Q: What does r²SCAN give for a 2D sheet of CaSb2F12?
A: The electron affinity is 5.06 eV.

Task: estimate the HSE result for a (110) slab of monoclinic SrAsH (space group #11) (15.8 Å film).
Answer: electron affinity 2.55 eV